{"formula": "HfSnTe₄", "sg": "C2/m, monoclinic", "xc": "BEEF-vdW", "remark": "doubtful", "density of states within about 0.2 eV of the Fermi energy [states/eV per atom]": 0.497}
{"formula": "HfMoS3Te", "sg": "P3m1", "case": "at 4 GPa", "xc": "r²SCAN+rVV10", "density of states within about 0.2 eV of the Fermi energy [states/eV per atom]": 0.592}
{"formula": "Ca₂RhCuGa", "sg": "Imm2, orthorhombic", "case": "at 0.5 gigapascals", "xc": "r²SCAN+SOC", "density of states within about 0.2 eV of the Fermi energy [states/eV per atom]": 0.471}
{"formula": "BaRuRhP2", "sg": "I-4m2", "xc": "TPSS", "density of states within about 0.2 eV of the Fermi energy [states/eV per atom]": 0.391}
{"formula": "InCu₄Sn", "sg": "F-43m, cubic", "xc": "WC", "density of states within about 0.2 eV of the Fermi energy [states/eV per atom]": 0.233}
{"formula": "Ni₂In", "sg": "Fd-3m, cubic", "xc": "r²SCAN+rVV10", "density of states within about 0.2 eV of the Fermi energy [states/eV per atom]": 1.187, "Drude ħω_p (rms average over x, y and z) [eV]": 4.376, "⟨ρλ⟩ (orientational average) [10⁻¹⁶ Ω m²]": 7.702}
{"formula": "Ga₅N₂P₃", "sg": "Imm2, orthorhombic", "xc": "DFT (PBEsol)", "density of states within about 0.2 eV of the Fermi energy [states/eV per atom]": 0.009, "Hill shear modulus [GPa]": 63.67, "Hill Young's modulus EH [GPa]": 159.3, "Poisson's ratio νH in the Hill approximation": 0.251, "calculated Vickers hardness (empirical relation) [GPa]": 9.614, "longitudinal sound velocity vl (polycrystalline) [km/s]": 6.299}
{"formula": "HfNb₂Mo", "sg": "P4/mmm, tetragonal", "case": "[001]–[100] shear strain: +4.5%", "xc": "rMS-RPBEl", "density of states within about 0.2 eV of the Fermi energy [states/eV per atom]": 1.186, "average Fermi velocity [10⁵ m/s]": 4.292, "total energy per atom referenced to zero strain [meV/atom]": 4.551, "shear stress σs [GPa]": 1.905}